## Si(100)-(2×1):OH,H (one pair per dimer, OH confined to one side of the dimer row), reaction Si-H* + MoCl5 → Si-Cl* + MoHCl4 at a full inhibitor layer of (dimethylamino)trimethylsilane (bound by SiMe3(NMe2) + H* → SiC3H9* + C2H7N; 3.4 per nm²), less one molecule per cell,, 1.18 nm² surface unit cell, gas-phase pressure of 10 Pa
transition-state theory on r2SCAN+rVV10 results
remark: not checked against measurements; an electron may have moved between the precursor and the surface; an unconfirmed saddle; with estimated vibrations
Arrhenius activation energy of the reaction from the adsorbed state at 400 °C: 1.45 eV
log10 of the pre-exponential factor for the reaction from the adsorbed state in s⁻¹ at 400 °C: 12.3
base-10 logarithm of the unimolecular rate constant from the adsorbed state in s⁻¹ at 400 °C: 1.5